First-principles data

[HSE06-D3//r2SCAN+rVV10] AlHMe2 adsorbed on Si(100)-(2×1), with one OH and one H on each dimer, and every OH on the same side of the row, 0.85 intact molecules per nm² (remark: not checked against measurements; counts from the monomer, though the vapour can be largely dimers): adsorption energy, negative when adsorption is favourable = -1.47 eV
[RPA@PBEsol//r2SCAN+rVV10] RuCp2 adsorbed on hydroxylated monoclinic HfO2(-111), with 2.3 terminal OH and 2.3 bridging OH per nm², 0.76 intact molecules per nm² (remark: not checked against measurements): adsorption energy, negative when adsorption is favourable = -0.62 eV
[rev-vdW-DF2//r2SCAN+rVV10] RuCp2 adsorbed on amorphous SiO2 with 4.1 Si-CH3 per nm², 0.69 intact molecules per nm² (remark: not checked against measurements; one small patch, and a learned potential made the glass): adsorption energy, negative when adsorption is favourable = -0.46 eV
[RPBE//rev-vdW-DF2] EtCpH adsorbed on Si-terminated NiSi2(111), EtCpH: 1-ethylcyclopentadiene (remark: the same calculation in rev-vdW-DF2 missed its lab check): surface binding energy of the adsorbate, Eb (negative if bound) = -0.21 eV, E_f (vs. CH4(g), H2(g)) = 7.74 eV
[r2SCAN+rVV10] adsorbed acacH (enol) on the bare RuAl(110) surface, 1.00 intact molecules per nm² (remark: this method missed its lab check): adsorption energy, negative when adsorption is favourable = -1.89 eV
[rev-vdW-DF2] Si2Cl6 adsorbate on Si-terminated CoSi2(111) bearing 2.7 Co atoms nm⁻², in-plane cell area 1.12 nm² (remark: this method missed its lab check on clean surfaces): surface binding energy of the adsorbate, Eb (negative if bound) = -1.09 eV
[r2SCAN+rVV10//rev-vdW-DF2] RhCl(PF3)2 adsorbed on Al/Rh-terminated RhAl(110) (remark: the same calculation in rev-vdW-DF2 missed its lab check; some starts fell apart, so it may be short-lived): surface binding energy of the adsorbate, Eb (negative if bound) = -3.34 eV, formation energy with Rh(s), HCl(g), HF(g), PH3(g) and H2(g) as reference species = -6.49 eV
[rev-vdW-DF2//r2SCAN+rVV10] H2S on amorphous Si3N4 bearing F and NH at 4.3 and 4.3 per nm², respectively, 0.86 intact molecules per nm² (remark: not checked against measurements; one small patch, and a learned potential made the glass; the surface is metastable, as it has a lower form): adsorption energy, negative when adsorption is favourable = -0.40 eV